Simulation summary

| Formula | Space group | System | Functional | Work function [eV] | measured |
|---|---|---|---|---|---|
| Lu<sub>3</sub>SnSe<sub>2</sub> | Immm | (001) surface | r2SCAN meta-GGA | 3.07 | - |
| A15 Ta<sub>3</sub>Sb | - | (110) surface | DFT (PBEsol) | 4.30 | - |
| Pt<sub>3</sub>Cu<sub>2</sub>In<sub>3</sub> | Cmcm | (310) surface | r2SCAN meta-GGA | 4.33 | - |
| vanadium disilicide | F222 | (012) surface | r2SCAN meta-GGA | 4.46 | VSi2 (P6222): work function = 3.2 eV (298 K) |
| Zr<sub>2</sub>S | P6<sub>3</sub>/mmc | (10-13) surface | r2SCAN meta-GGA | 3.65 | - |
| Mg<sub>5</sub>Si<sub>3</sub> | I4/mcm | (112) surface | DFT (PBEsol) | 3.36 | - |
| Y<sub>6</sub>N<sub>5</sub> | C2/m | (10-1) surface | r2SCAN meta-GGA | 2.23 | - |
| ordered ScGa<sub>0.5</sub>Al<sub>0.5</sub> | Fm-3m | (310) surface | r2SCAN+rVV10 | 3.69 | - |
| ScZr<sub>4</sub>Os<sub>5</sub> | C2/m | (510) surface | r2SCAN meta-GGA | 4.34 | - |
| VTc<sub>4</sub>Si<sub>3</sub> | I4/mcm | (211) surface | r2SCAN meta-GGA | 4.67 | - |
| Os<sub>2</sub>TiAl | P4/mmm | (112) surface | r2SCAN meta-GGA | 4.54 | - |
| Fe<sub>7</sub>Co<sub>2</sub> | P-3m1 | (11-20) surface | r2SCAN meta-GGA | 4.90 | - |
| MoBeSi | Fdd2 | (110) surface | DFT (PBEsol) | 4.61 | - |
| TiV3C4 | R-3m | (01-18) surface | r2SCAN meta-GGA | 4.12 | - |
| Ti<sub>2</sub>MoC<sub>2</sub>N | P6<sub>3</sub>/mmc | (10-10) surface | r2SCAN meta-GGA | 3.70 | - |
| TiVC<sub>2</sub> | P6<sub>3</sub>/mmc | (10-10) surface | r2SCAN meta-GGA | 3.70 | - |
| BaTaO<sub>3</sub> | Pm-3m | (100) surface | r2SCAN meta-GGA | 1.91 | - |
| YMg<sub>4</sub>Cu | Cmmm | (100) surface | r2SCAN meta-GGA | 3.36 | - |
| Ta<sub>2</sub>MoFe | Fm-3m | (111) surface | r2SCAN meta-GGA | 3.92 | - |
| Rh2Si | Fm-3m | (331) surface | r2SCAN meta-GGA | 4.85 | - |
| HfZrAl<sub>5</sub>Si | Pmma | (100) surface | r2SCAN meta-GGA | 4.08 | - |
| LiCo<sub>3</sub>Ni<sub>4</sub>Si<sub>14</sub> | Immm | (100) surface, non-spin-polarized | r2SCAN meta-GGA | 4.51 | - |
| WNiB<sub>2</sub> | Pnma | (001) surface, non-spin-polarized | r2SCAN meta-GGA | 5.05 | - |
| LiZrTe<sub>2</sub> | P-3m1 | (0001) surface | r2SCAN+D4 | 2.42 | - |